{"compound": "shorted MFM stack of RuAl(110)/o-Hf0.5Zr0.5O2(001) (Pca21)/RuAl(110)", "system": "10 cation planes thick, ordered alloy, CsCl-type RuAl strained to fit the film, abrupt single-domain model, polarization counted from cubic fluorite, at the interface that the polarization points away from", "method": "r2SCAN+rVV10", "remark": "not checked against measurements", "areal density of contacts from the film's Zr to the electrode's Al [per nm²]": 2.5, "shortest length of contacts from the film's Zr to the electrode's Al [Å]": 2.96, "mean length of contacts from the film's Zr to the electrode's Al [Å]": 2.98, "areal density of contacts from the film's Hf to the electrode's Al [per nm²]": 5.0, "shortest length of contacts from the film's Hf to the electrode's Al [Å]": 3.08, "mean length of contacts from the film's Hf to the electrode's Al [Å]": 3.23}